First-principles data

Task: estimate the r²SCAN result for spinel Cr2ZnS4.
Answer: mh* (harmonic average over directions) 1.973 m₀ and max. atomic spin moment ms 2.770 μB